Simulation summary

With r2SCAN+rVV10, we obtain for a surface Al atom (bonded to 3 N and 2 F; 1.7 Å below the surface's top heavy atom; one of 3 alike) of AlN(0001) with 3/4 ML of F (1 ML = one per top-layer Al atom) (remark: the slab has an unscreened polarization field) a shortest Al–N bond length of 1.87 Å, a maximum bond distance r_max(Al–N) of 1.95 Å, a shortest Al–F bond length of 2.10 Å and a maximum bond distance r_max(Al–F) of 2.13 Å.